Simulation summary

compound  symmetry  case  functional  result
(110) tetragonal PdAg8 surface  No. 139  film thickness 12.1 Å  r²SCAN+SOC  D(E) averaged from about 0.2 eV below to about 0.2 eV above E_F 0.231 states/eV per atom
Nb5Ir4Pd  P4/mmm  (110) surface, 6.0 Å film  DFT (LDA)  D(E) averaged from about 0.2 eV below to about 0.2 eV above E_F 0.965 states/eV per atom
(110) cubic LaYAg2 surface  No. 225  film thickness 13.0 Å  DFT-PBEsol  D(E) averaged from about 0.2 eV below to about 0.2 eV above E_F 1.010 states/eV per atom
Ir2Ni8Zn  C2/m  (001) surface, 10.9 Å film  optB88-vdW  D(E) averaged from about 0.2 eV below to about 0.2 eV above E_F 1.548 states/eV per atom; spin polarization P close to the Fermi level -23.64 %; maximum site-projected spin moment 0.809 μ_B